When ThO2 (space group P42/mnm) is calculated with PBE0, the calculated band gap Eg is 6.34 eV. When ThO2 (Fm-3m) is measured, the band gap is 5.5 eV (approximate).
We ran DFT-r2SCAN on Ge₅As₃ (space group P4/mmm, No. 123) (ordering with P4/mmm symmetry, 42% of pairs unlike) (remark: doubtful: it includes the strain energy of another functional's geometry) and found that its energy per atom referenced to the Pm3̄m atomic arrangement is 39.14 meV atom⁻¹.
We ran SevenNet-l3i5 (machine-learned potential) on Pb₂CaSrO₆ (space group Imm2, No. 44) and found that its lowest optical phonon frequency at Γ (imaginary shown as negative) is -89.72 cm⁻¹.
We ran DFT (LDA) on TiV2NbO8 (space group Pm) (-3% uniaxial strain along [001]) and found that its density of states within about 0.4 eV of the Fermi energy is 0.364 states/eV per atom, its spin polarization around the Fermi energy is 40.75 % and its max. atomic spin moment ms is 1.177 Bohr magnetons.
We ran DFT-PBEsol on W6Ag (space group Fmmm) (-1.6% biaxial strain in the (100) plane) and found that its a-axis length is 3.205 Å, its cell parameter along the b axis is 4.365 Å, its unit-cell parameter c is 31.21 Å, its mass density is 18.42 g/cm³, its nearest-neighbor distance averaged over all atoms is 2.706 Å and its distance from silver to the closest atom in its first coordination shell is 2.708 Å.
When WMo3Se8 (space group Pmm2) (+1.2% shear strain between [100] and [010]) is calculated with PBE+D3(BJ), the harmonic average of the effective mass of holes over crystal directions is 0.904 m_e, the ΔE vs. the undeformed cell is 0.208 meV atom⁻¹ and the shear stress is 0.275 GPa.
When Ga₃PAs₂ (space group I4̄m2, No. 119) is calculated with GW (G₀W₀@PBE), the calculated minimum vertical band gap is 1.747 eV.
We ran GW (G₀W₀@PBEsol) on Pb4SSe3 (space group Pmm2) (remark: doubtful: the step to a band edge, which was taken from another method's bands, may not hold here) and found that its calculated band gap Eg is 0.48 eV.